Calculated properties

orthorhombic In2Te2S (Imm2)
functional: r2SCAN+rVV10
specific heat capacity at constant volume cV (T = 298 K): 0.231 kJ/(kg K)